DFT results

- clean W(110), ordered monolayer of the alkyne C14H26 (R-C≡CH → RCC* + ½ H2, R = dodecyl), 3.54 molecules per nm², 1 per cell: rev-vdW-DF2 (remark: this kind of calculation missed its lab check) d_SAM (top uncoated-surface atom to top adsorbate atom, excl. H) 11.4 Å
- adsorbate-free Cu2O(111), ordered monolayer of the thiol C6HF5S (R-SH → RS* + H*, R = pentafluorophenyl, H* on a surface anion), 2.15 molecules per nm², 2 per cell: rev-vdW-DF2 (remark: this kind of calculation missed its lab check; a non-stoichiometric surface may be more stable; includes a rearrangement of the surface) d_SAM (top uncoated-surface atom to top adsorbate atom, excl. H) 4.6 Å
- bare α-Al2O3(0001), ordered monolayer of the sulfonic acid C12H26O3S (R-SO3H → RSO3* + H*, R = dodecyl, H* on a surface anion), 3.41 molecules per nm², 2 per cell: rev-vdW-DF2 (remark: this kind of calculation missed its lab check) d_SAM (top uncoated-surface atom to top adsorbate atom, excl. H) 12.7 Å
- bare Cu(111), ordered monolayer of the carboxylic acid C12H22O2 (R-COOH → RCOO* + ½ H2, R = undec-10-enyl), 4.55 molecules per nm², 1 per cell: rev-vdW-DF2 (remark: this kind of calculation missed its lab check) d_SAM (top uncoated-surface atom to top adsorbate atom, excl. H) 14.1 Å
- bare Ru(0001), ordered monolayer of the alkyne C14H26 (R-C≡CH → RCC* + ½ H2, R = dodecyl), 4.54 molecules per nm², 2 per cell: rev-vdW-DF2 (remark: this kind of calculation missed its lab check) d_SAM (top uncoated-surface atom to top adsorbate atom, excl. H) 14.3 Å
- bare anatase TiO2(101), ordered monolayer of the carboxylic acid C5H10O2 (R-COOH → RCOO* + H*, R = butyl, H* on a surface anion), 5.17 molecules per nm², 2 per cell: rev-vdW-DF2 (remark: this kind of calculation missed its lab check; protons moved, so the layer isn't quite the equation's product) d_SAM (top uncoated-surface atom to top adsorbate atom, excl. H) 7.1 Å
- H-passivated Si(111) surface with one H per top-layer Si, ordered monolayer of the alkyne C20H38 (Si-H* + R-C≡CH → Si-CH=CHR*, R = octadecyl), 3.13 molecules per nm², 2 per cell: rev-vdW-DF2 (remark: this kind of calculation missed its lab check) d_SAM (top uncoated-surface atom to top adsorbate atom, excl. H) 15.5 Å
- bare monoclinic HfO2(-111) substrate, ordered monolayer of the thiol C6HF5S (R-SH → RS* + H*, R = pentafluorophenyl, H* on a surface anion), 2.29 molecules per nm², 1 per cell: rev-vdW-DF2 (remark: this kind of calculation missed its lab check) d_SAM (top uncoated-surface atom to top adsorbate atom, excl. H) 4.6 Å
- clean Au(111), ordered monolayer of the thiol C8H18S (R-SH → RS* + ½ H2, R = octyl), 4.58 molecules per nm², 1 per cell: rev-vdW-DF2 (remark: this kind of calculation missed its lab check; without the metal adatoms that real thiolates bind; without the herringbone reconstruction) d_SAM (top uncoated-surface atom to top adsorbate atom, excl. H) 10.4 Å
- bare monoclinic ZrO2(-111), ordered monolayer of the phosphonic acid C6H7O3P (R-PO(OH)2 → RPO3H* + H*, R = phenyl, H* on a surface anion), 2.25 molecules per nm², 1 per cell: rev-vdW-DF2 (remark: this kind of calculation missed its lab check; protons moved, so the layer isn't quite the equation's product) d_SAM (top uncoated-surface atom to top adsorbate atom, excl. H) 6.0 Å
- clean Ni(111), ordered monolayer of the thiol C2H6S (R-SH → RS* + ½ H2, R = ethyl), 4.81 molecules per nm², 1 per cell: rev-vdW-DF2 (remark: this kind of calculation missed its lab check) d_SAM (top uncoated-surface atom to top adsorbate atom, excl. H) 3.4 Å
- adsorbate-free TiN(100), ordered monolayer of the thiol C18H38S (R-SH → RS* + ½ H2, R = octadecyl), 3.2 molecules per nm², 2 per cell: rev-vdW-DF2 (remark: this kind of calculation missed its lab check) d_SAM (top uncoated-surface atom to top adsorbate atom, excl. H) 14.7 Å
- clean Co(0001), ordered monolayer of the phosphonic acid C8H19O3P (R-PO(OH)2 → RPO3H* + ½ H2, R = octyl), 3.17 molecules per nm², 1 per cell: rev-vdW-DF2 (remark: this kind of calculation missed its lab check) d_SAM (top uncoated-surface atom to top adsorbate atom, excl. H) 8.6 Å
- bare monoclinic WO3(001) substrate, ordered monolayer of the thiol C18H38S (R-SH → RS* + H*, R = octadecyl, H* on a surface anion), 1.84 molecules per nm², 1 per cell: rev-vdW-DF2 (remark: this kind of calculation missed its lab check; protons moved, so the layer isn't quite the equation's product) d_SAM (top uncoated-surface atom to top adsorbate atom, excl. H) 8.0 Å
- SiO2(101) (α-cristobalite, 4.9 single Si-OH/nm²), ordered monolayer of the aminosilane C10H12F5NSi (O-H* + R-SiMe2(NMe2) → O-SiMe2R* + HNMe2, R = pentafluorophenyl), 2.45 molecules per nm², 2 per cell: rev-vdW-DF2 (remark: this kind of calculation missed its lab check) d_SAM (top uncoated-surface atom to top adsorbate atom, excl. H) 6.2 Å
- clean Ir(111), ordered monolayer of the thiol C8H18S (R-SH → RS* + ½ H2, R = octyl), 3.93 molecules per nm², 1 per cell: rev-vdW-DF2 (remark: this kind of calculation missed its lab check) d_SAM (top uncoated-surface atom to top adsorbate atom, excl. H) 9.0 Å